Calculated properties

Task: estimate the ωB97M-V/SMD//B3LYP-D4 result for the first intermediate in the aqueous cleavage of the Si-O bond of Si(CH3)F2-OSiH3 (a cluster model of a low-k organosilicate) by HF2⁻ (3 further explicit waters, etchant at 1 mol/L, associative path; at this point: adduct).
Answer: Wiberg bond index of the Si–O bond to the leaving group 0.66, IAO-derived charge of the silicon center 1.90 e and IAO partial charge of the leaving oxygen atom -1.00 e

Task: estimate the HSE06 result for phosphorus in an interstitial position (P_i) in CdMg3Te4 (P-43m, cubic) (atomically ordered alloy) (remark: a lower state may be missing; the guest may have taken a host atom's site; a charge may not be stable; this method missed its lab check).
Answer: most positive stable charge state 3 e

Q: What does RPBE//rev-vdW-DF2 give for MoF5 adsorbed on Si-terminated tetragonal MoSi2(112) precovered with 14.5 F per nm² (1.24 nm² cell) (remark: the same calculation in rev-vdW-DF2 missed its lab check on clean surfaces; the surface itself rearranges; the layer rearranges into a lower form than its reference; an adsorbed state may be short-lived; it may split as it lands; the layer has a lower arrangement that the search missed; may include a further rebuilding of the surface; it binds differently on the clean surface)?
A: The adsorption energy relative to that on the clean surface (positive = destabilized) is 1.82 eV.

Q: What does r2SCAN give for a Ga atom (bonded to 4 O; 3.34 Å from the defect) at an O vacancy with two H 3.4 and 5.8 Å away (charge +2; as one H on metal and a hydroxyl; the missing O was bonded to 2 Ga and 1 Zn; the metals nearest to the vacant site are Ga at 1.7 Å, Ga at 2.0 Å, Zn at 2.2 Å, Ga at 3.3 Å and Zn at 3.4 Å) in gallium zinc oxide (amorphous, 2 Ga per 1 Zn) (remark: such values missed their lab check; a learned potential made the glass; includes a lasting rearrangement of the glass; the sign means little, as η is near 1)?
A: The ⁷¹Ga C_Q is 17.3 MHz and the asymmetry parameter of the nuclear quadrupole interaction is 0.94.

Q: What does HSE06 give for silicon-site vanadium neighboring carbon-site sulfur in 4H-silicon carbide (ground-state configuration in each charge state) (remark: not checked against measurements)?
A: The defect level E(+2/+1) − Ev, hydrostatic strain with ΔV/V₀ = -1.5% is 1.032 eV, the defect level E(+2/+1) − Ev, hydrostatic strain with ΔV/V₀ = +1.5% is 0.959 eV, the ε(+2/+1) − E_VBM at -2% biaxial (001) strain is 0.959 eV, the ε(+2/+1) − E_VBM at +2% biaxial (001) strain is 0.844 eV, the (+2/+1) charge transition level above the VBM at -1% strain under uniaxial stress along [100], most favorable defect orientation is 0.940 eV and the (+2/+1) charge transition level above the VBM at +1% strain under uniaxial stress along [100], most favorable defect orientation is 0.949 eV.

Q: What does ωB97M-V//ωB97X-D3(BJ) give for the reaction InF3(g) + SiH2Cl2(g) → In(SiHCl2)F2(g) + HF(g) (remark: not checked against measurements)?
A: The enthalpy barrier at 298 K with respect to the free reactants on the singlet potential energy surface is 87.7 kJ mol⁻¹.

Q: What does r2SCAN-D4//ωB97X-D3(BJ) give for the gas-phase ligand exchange HfHF3 + SiH4 → HfH2F2 + SiH3F (remark: not checked against measurements)?
A: The enthalpy change of the reaction at 298 K is 114.2 kJ mol⁻¹.

Task: estimate the DD-RSH-CAM result for aluminum-site niobium (NbAl) in YAG (yttrium aluminum garnet) (Ia-3d, cubic) (Wyckoff 16a site, 6-fold coordinated by O, mean neighbour distance 1.92 Å).
Answer: closest niobium–oxygen distance, charge state +2 1.96 Å, displacement of Nb from the lattice site in charge state +2 0.00 Å, closest niobium–oxygen distance, charge state +1 1.98 Å, displacement of Nb from the lattice site in charge state +1 0.00 Å, closest niobium–oxygen distance, charge state 0 2.09 Å and displacement of Nb from the lattice site in charge state 0 0.00 Å